DFT results

| Crystal | Space group | Case | Functional | Remark | Result | measured |
|---|---|---|---|---|---|---|
| ordered Hf0.5Zr0.5O2 | Pban | neutral Zr vacancy (V_Zr), 24-atom cell, from the pure elements | MACE-MPA-0+D3(BJ) (machine-learned potential) | - | formation energy 16.06 eV | - |
| 2H-SiC | P63mc | (10-10) surface, 5.3 Å film, hydrogen-capped | DFT-PBE | - | theoretical smallest direct gap 3.565 eV | bulk SiC (3C, F-43m): smallest direct gap = 6.0 eV (298 K) |
| PtPdSi | C2/m | (100) surface, 6.5 Å film | DFT-PBEsol | - | surface energy 1.33 J/m² | - |
| TaNb2VP4 | Cm | - | DFT-PBEsol | - | energy of mixing from TaNb3P4 and TaV3P4 in the Cm structure 15.37 meV/atom | - |
| ordered PbS0.75Se0.25 | R-3m | (11-20) surface, 10.7 Å film | DFT-PBE | - | ionization energy 4.45 eV | - |
| HfSnSSe3 | P3m1 | neutral Se vacancy (site 2 of 3), 24-atom cell | PBE0 | - | theoretical widest gap near the Fermi level 1.740 eV; theoretical gap between filled and empty levels 1.740 eV | - |
| ScGe2SbSe5 | - | Cd-for-Sb substitution (Cd_Sb) in a sheet, 1 in 4 | DFT-r2SCAN | doubtful | work function 6.59 eV | - |
| In6TeSe2S3 | Cm | - | MACE-MPA-0+D3(BJ) (machine-learned potential) | - | formation energy -0.50 eV per atom | - |
| HfSSe | P3m1 | - | GLLB-SC | - | theoretical smallest direct gap 2.374 eV | - |
| bcc lithium | - | Y at a substitutional site (Y_Li), 1 in 54 | DFT (LDA) | doubtful: it includes the strain energy of another functional's geometry | substitution energy 0.81 eV | - |
| Ge2BiSbTe5 | Cm | (010) surface, 6.1 Å film | DFT (LDA) | doubtful: it includes the strain energy of another functional's geometry | surface energy 0.24 J/m² | - |
| Mo2S2SeTe | P3m1 | neutral Te vacancy (V_Te), 24-atom cell | PBE+D3(BJ) | doubtful | net spin moment of the cell 0.123 μB; largest spin moment on one atom 0.038 μB | - |
| lithium gallate (LiGaO2) | I4_1/amd | - | DFT-PBEsol | - | lattice constant a 4.044 Å; lattice constant c 8.515 Å; density 5.184 g/cm³; mean distance to the nearest neighbour 1.970 Å; shortest distance between two atoms 1.951 Å | LiGaO2 (orthorhombic, class 2mm, Pna21): density = 4.19 g/cm³ |
| AlBN2 | P3m1 | Si-for-B substitution (Si_B) (site 1 of 4), 25% Si | DFT-r2SCAN | - | net spin moment of the cell 1 μB; largest spin moment on one atom 0.135 μB | - |
| Ca3CdF8 | Pm-3m | - | PET-OMat-S (machine-learned potential) | - | volume 14.0 Å³ per atom | - |
| Hf3Si2 | P4/mbm | (100) surface, 14.0 Å film | r²SCAN+rVV10 | - | density of states within about 0.2 eV of the Fermi level 0.721 states/eV per atom | - |